Formula & Symmetry & System & Functional & Remark & Result \\
\hline
cadmium tungsten nitride CdWN$_{2}$ & P6$_{3}$mc & - & HSE & - & formation energy -0.04 eV per atom \\
indium tin sulfide In$_{2}$SnS & I-42d & [110] axis strained uniaxially by +1.5% & GGA-PBEsol & - & volume 30.7 Å³ per atom \\
iron disilicide (FeSi$_{2}$) & Fm-3m & -0.5% isotropic strain within the (111) plane & LDA & - & lowest optical phonon at the zone centre (negative if imaginary) 314.1 cm⁻¹ \\
lead chromium oxide Pb$_{2}$CrO$_{4}$ & I4/mmm & - & HISS & - & lowest optical phonon at the zone centre (negative if imaginary) -71.67 cm⁻¹ \\
CsKH2Cl4 & I422 & - & r²SCAN & - & calculated band gap 6.04 eV \\
HfSi3C4 & Amm2 & - & HSE & - & calculated smallest direct gap 2.511 eV \\
InAl$_{4}$P$_{3}$Bi$_{2}$ & R3m & - & PET-OMAD-S (machine-learned potential) & - & bulk modulus 58 GPa \\
Pt$_{2}$S$_{2}$SeTe & Pm & - & LAK & doubtful: it includes the strain energy of another functional's geometry & formation energy -0.38 eV per atom \\
Ta-Hf-Mo-Co compound TaHf$_{2}$MoCo$_{2}$ & Fmm2 & - & GGA-PBEsol & - & volume 15.5 Å³ per atom \\
Pb$_{4}$CdSTe$_{4}$ & R3m & +3.6% shear deformation between [11-20] and [1-100] & HSE12s+SOC & - & calculated smallest direct gap 0.566 eV; energy relative to the unstrained cell -1.081 meV/atom; shear stress 0.191 GPa \\
ordered Ge$_{0.2}$Si$_{0.8}$ & I-4m2 & - & r²SCAN & without LO-TO splitting & highest zone-center phonon 503 cm⁻¹ \\
Ba-Rh-Ir-Al compound BaRhIrAl$_{2}$ & I-4m2 & same cell size and shape as BaRhIrSn$_{2}$ & r²SCAN & - & calculated band gap 0.00 eV \\
Zr-Nb-Co compound Zr$_{2}$NbCo$_{2}$ & Immm & +3.6% isotropic strain within the (001) plane & r²SCAN & - & lattice constant a 3.942 Å; lattice constant b 5.535 Å; lattice constant c 8.016 Å; density 7.467 g/cm³; mean distance to the nearest neighbour 2.600 Å; shortest distance from Co to its first shell of neighbours 2.454 Å \\
2H-barium nickelate & - & - & HISS+SOC & - & calculated band gap 3.98 eV \\
aluminum niobate (AlNbO$_{4}$) & I4$_{1}$md & - & r²SCAN+rVV10 & - & calculated smallest direct gap 2.581 eV \\
Si$_{3}$Se$_{4}$ & Pbam & [010] axis strained uniaxially by +0.8% & r²SCAN & - & lattice constant a 8.180 Å; lattice constant b 10.76 Å; lattice constant c 3.586 Å; density 4.210 g/cm³; mean distance to the nearest neighbour 2.454 Å; shortest distance from Si to its first shell of neighbours 2.439 Å \\